Simulation summary

low-density amorphous InGaZnO₄ (5.53 g/cm³), Ga atom (neighbours O at 1.82, 1.85 and 1.87 Å; nearest metal Zn at 2.88 Å; 1.65 Å from the defect) with the most spin in its sphere at an O vacancy (charge +1; the missing O was bonded to 1 In and 2 Ga; nearest metals Ga at 1.7 Å, In at 2.2 Å, Ga at 2.5 Å, Zn at 3.0 Å and Ga at 3.5 Å) by HSE06 on r2SCAN geometries (remark: not checked against measurements; a learned potential made the glass; it may ionize in a larger cell; this method's Ga and In couplings were 30 to 70% too small in two measured radicals; the isotropic part lacks core polarization; this form is never the stable one in HSE06) → isotropic average Tr(A)/3 of the ⁶⁹Ga hyperfine tensor 1849 MHz, principal value of A(⁶⁹Ga) with the smallest magnitude 1782 MHz, ⁶⁹Ga HFC tensor principal value of intermediate magnitude 1784 MHz, ⁶⁹Ga HFC tensor principal value of greatest magnitude 1982 MHz
amorphous ternary oxide containing gallium and zinc in a mole ratio of 5 to 1, Ga atom (neighbours O at 1.83, 1.85 and 1.92 Å; nearest metal Ga at 2.79 Å; 1.84 Å from the defect) with the most spin in its sphere at an O vacancy holding one H (charge 0; as H on metal; the missing O was bonded to 2 Ga and 1 Zn; nearest metals Ga at 1.6 Å, Ga at 1.8 Å, Zn at 2.2 Å, Ga at 2.9 Å and Ga at 3.1 Å) by r2SCAN meta-GGA (remark: not checked against measurements; a learned potential made the glass; it may ionize in a larger cell; this method's Ga and In couplings were 30 to 70% too small in two measured radicals; the isotropic part lacks core polarization; this form is never the stable one in HSE06) → isotropic average Tr(A)/3 of the ⁶⁹Ga hyperfine tensor 3023 MHz, principal value of A(⁶⁹Ga) with the smallest magnitude 2953 MHz, ⁶⁹Ga HFC tensor principal value of intermediate magnitude 2956 MHz, ⁶⁹Ga HFC tensor principal value of greatest magnitude 3161 MHz
amorphous ternary oxide containing gallium and zinc in a mole ratio of 1 to 1, Ga atom (neighbours O at 1.85, 1.90 and 1.92 Å; H at 1.57 Å; nearest metal Ga at 2.94 Å; 1.57 Å from the defect) at an O vacancy holding one H (charge 0; as H on metal; the missing O was bonded to 1 Ga and 3 Zn; nearest metals Ga at 1.9 Å, Zn at 2.4 Å, Zn at 2.6 Å, Ga at 2.8 Å and Zn at 2.9 Å) by r2SCAN meta-GGA (remark: not checked against measurements; a learned potential made the glass; this method's Ga and In couplings were 30 to 70% too small in two measured radicals; the isotropic part lacks core polarization; this form is never the stable one in HSE06) → isotropic average Tr(A)/3 of the ⁶⁹Ga hyperfine tensor 53.9 MHz, principal value of A(⁶⁹Ga) with the smallest magnitude 50.1 MHz, ⁶⁹Ga HFC tensor principal value of intermediate magnitude 50.4 MHz, ⁶⁹Ga HFC tensor principal value of greatest magnitude 61.2 MHz
amorphous In-Ga-Zn oxide (In:Ga:Zn = 1:3:6), Ga atom (neighbours O at 1.85, 1.87 and 1.91 Å; H at 1.85 Å; nearest metal Ga at 2.72 Å; 1.8 Å from the defect) at an O vacancy holding one H (charge 0; as H on metal; the missing O was bonded to 1 Ga and 3 Zn; nearest metals Ga at 1.8 Å, Zn at 1.9 Å, Zn at 2.4 Å, Zn at 2.7 Å and Ga at 2.9 Å) by LAK on r2SCAN geometries (remark: not checked against measurements; a learned potential made the glass; it may ionize in a larger cell; the isotropic part lacks core polarization; this form is never the stable one in HSE06) → isotropic average Tr(A)/3 of the ⁶⁹Ga hyperfine tensor 1019 MHz, principal value of A(⁶⁹Ga) with the smallest magnitude 980 MHz, ⁶⁹Ga HFC tensor principal value of intermediate magnitude 984 MHz, ⁶⁹Ga HFC tensor principal value of greatest magnitude 1093 MHz
amorphous In-Ga oxide (In:Ga = 1:2), Ga atom (neighbours O at 1.81, 1.94, 1.94 and 2.07 Å; nearest metal Ga at 2.91 Å; 2.08 Å from the defect) at an O vacancy (charge +1; the missing O was bonded to 3 Ga; nearest metals Ga at 2.0 Å, Ga at 2.1 Å, Ga at 2.4 Å, Ga at 2.8 Å and Ga at 3.3 Å) by r2SCAN meta-GGA (remark: not checked against measurements; a learned potential made the glass; this method's Ga and In couplings were 30 to 70% too small in two measured radicals; the isotropic part lacks core polarization; this form is never the stable one in HSE06) → isotropic average Tr(A)/3 of the ⁶⁹Ga hyperfine tensor 593 MHz, principal value of A(⁶⁹Ga) with the smallest magnitude 572 MHz, ⁶⁹Ga HFC tensor principal value of intermediate magnitude 574 MHz, ⁶⁹Ga HFC tensor principal value of greatest magnitude 632 MHz
amorphous oxide with a metal composition of In:Ga:Zn = 1:4:1, Ga atom (neighbours O at 1.81, 1.81 and 1.86 Å; nearest metal In at 2.83 Å; 3.08 Å from the defect) at an O vacancy holding one H (charge 0; as H on metal; the missing O was bonded to 3 Ga; nearest metals Ga at 1.8 Å, Ga at 2.0 Å, Ga at 2.3 Å, In at 2.9 Å and Zn at 3.1 Å) by HSE06 on r2SCAN geometries (remark: not checked against measurements; a learned potential made the glass; the structure isn't a minimum in HSE06; this method's Ga and In couplings were 30 to 70% too small in two measured radicals; the isotropic part lacks core polarization; this form is never the stable one in HSE06) → isotropic average Tr(A)/3 of the ⁶⁹Ga hyperfine tensor 239 MHz, principal value of A(⁶⁹Ga) with the smallest magnitude 204 MHz, ⁶⁹Ga HFC tensor principal value of intermediate magnitude 207 MHz, ⁶⁹Ga HFC tensor principal value of greatest magnitude 304 MHz
Ga₂O₃ (amorphous), Ga atom (neighbours O at 1.90, 1.92, 1.95 and 2.02 Å; nearest metal Ga at 2.69 Å; 1.82 Å from the defect) with the most spin in its sphere at an O vacancy holding one H (charge 0; as H on metal; the missing O was bonded to 3 Ga; nearest metals Ga at 1.8 Å, Ga at 2.0 Å, Ga at 2.1 Å, Ga at 3.2 Å and Ga at 3.4 Å) by r2SCAN meta-GGA (remark: not checked against measurements; a learned potential made the glass; this method's Ga and In couplings were 30 to 70% too small in two measured radicals; the isotropic part lacks core polarization; this form is never the stable one in HSE06) → isotropic average Tr(A)/3 of the ⁶⁹Ga hyperfine tensor 2056 MHz, principal value of A(⁶⁹Ga) with the smallest magnitude 1991 MHz, ⁶⁹Ga HFC tensor principal value of intermediate magnitude 1993 MHz, ⁶⁹Ga HFC tensor principal value of greatest magnitude 2184 MHz
amorphous ternary oxide containing indium and gallium in a mole ratio of 1 to 5, Ga atom (neighbours O at 1.85, 1.88 and 1.90 Å; nearest metal Ga at 3.18 Å; 2.13 Å from the defect) with the most spin in its sphere at interstitial H (charge 0; as a hydroxyl; nearest metals Ga at 2.1 Å, Ga at 2.4 Å, In at 2.7 Å, Ga at 2.7 Å and Ga at 3.3 Å) by LAK on r2SCAN geometries (remark: not checked against measurements; a learned potential made the glass; the isotropic part lacks core polarization; this form is never the stable one in HSE06) → isotropic average Tr(A)/3 of the ⁶⁹Ga hyperfine tensor 3010 MHz, principal value of A(⁶⁹Ga) with the smallest magnitude 2925 MHz, ⁶⁹Ga HFC tensor principal value of intermediate magnitude 2927 MHz, ⁶⁹Ga HFC tensor principal value of greatest magnitude 3177 MHz
amorphous ternary oxide containing gallium and zinc in a mole ratio of 2 to 1, Ga atom (neighbours O at 1.81, 1.82 and 1.84 Å; nearest metal Ga at 2.75 Å; 2.63 Å from the defect) at an O vacancy (charge +1; the missing O was bonded to 3 Ga; nearest metals Ga at 1.5 Å, Ga at 2.2 Å, Ga at 2.6 Å, Zn at 3.3 Å and Ga at 3.3 Å) by r2SCAN meta-GGA (remark: not checked against measurements; a learned potential made the glass; this method's Ga and In couplings were 30 to 70% too small in two measured radicals; the isotropic part lacks core polarization; this form is never the stable one in HSE06) → isotropic average Tr(A)/3 of the ⁶⁹Ga hyperfine tensor 824 MHz, principal value of A(⁶⁹Ga) with the smallest magnitude 765 MHz, ⁶⁹Ga HFC tensor principal value of intermediate magnitude 768 MHz, ⁶⁹Ga HFC tensor principal value of greatest magnitude 939 MHz
amorphous In-Ga-Zn oxide (In:Ga:Zn = 1:2:1), Ga atom (neighbours O at 1.84, 1.85 and 1.91 Å; nearest metal Zn at 2.71 Å; 1.87 Å from the defect) with the most spin in its sphere at an O vacancy (charge +1; the missing O was bonded to 2 In and 1 Ga; nearest metals Ga at 1.9 Å, In at 2.2 Å, In at 2.3 Å, Zn at 2.9 Å and In at 3.7 Å) by LAK on r2SCAN geometries (remark: not checked against measurements; a learned potential made the glass; the isotropic part lacks core polarization; this form is never the stable one in HSE06) → isotropic average Tr(A)/3 of the ⁶⁹Ga hyperfine tensor 1658 MHz, principal value of A(⁶⁹Ga) with the smallest magnitude 1596 MHz, ⁶⁹Ga HFC tensor principal value of intermediate magnitude 1599 MHz, ⁶⁹Ga HFC tensor principal value of greatest magnitude 1781 MHz
amorphous In-Ga-Zn oxide (In:Ga:Zn = 2:3:1), Ga atom (neighbours O at 1.80, 1.85, 1.90 and 1.92 Å; nearest metal Ga at 2.65 Å; 1.84 Å from the defect) at an O vacancy (charge +1; the missing O was bonded to 2 Ga and 1 Zn; nearest metals Ga at 1.8 Å, Zn at 2.1 Å, Ga at 2.2 Å, Zn at 2.8 Å and Ga at 3.2 Å) by HSE06 on r2SCAN geometries (remark: not checked against measurements; a learned potential made the glass; it may ionize in a larger cell; this method's Ga and In couplings were 30 to 70% too small in two measured radicals; the isotropic part lacks core polarization; this form is never the stable one in HSE06) → isotropic average Tr(A)/3 of the ⁶⁹Ga hyperfine tensor 71.5 MHz, principal value of A(⁶⁹Ga) with the smallest magnitude 66.7 MHz, ⁶⁹Ga HFC tensor principal value of intermediate magnitude 67.7 MHz, ⁶⁹Ga HFC tensor principal value of greatest magnitude 80.2 MHz
amorphous oxide with a metal composition of In:Ga:Zn = 1:3:2, Ga atom (neighbours O at 1.82, 1.84, 1.87 and 1.89 Å; nearest metal Zn at 2.96 Å; 6.97 Å from the defect) at an O vacancy (charge +1; the missing O was bonded to 2 Ga and 1 Zn; nearest metals Zn at 2.0 Å, Ga at 2.3 Å, Ga at 2.4 Å, Ga at 3.0 Å and In at 3.4 Å) by HSE06 on r2SCAN geometries (remark: not checked against measurements; a learned potential made the glass; this method's Ga and In couplings were 30 to 70% too small in two measured radicals; the isotropic part lacks core polarization; this form is never the stable one in HSE06) → isotropic average Tr(A)/3 of the ⁶⁹Ga hyperfine tensor 36.1 MHz, principal value of A(⁶⁹Ga) with the smallest magnitude 33.9 MHz, ⁶⁹Ga HFC tensor principal value of intermediate magnitude 34.4 MHz, ⁶⁹Ga HFC tensor principal value of greatest magnitude 39.9 MHz